Computed values

[HSE06 on r2SCAN+rVV10 geometries] a (111) superlattice of perovskite SrTiO3 and CaTiO3, 1 and 3 cation planes in turn, stress-free (remark: not checked against measurements): ΔE vs. 0.25 SrTiO₃ (perovskite) + 0.75 CaTiO₃ (perovskite) = 51.9 meV per formula unit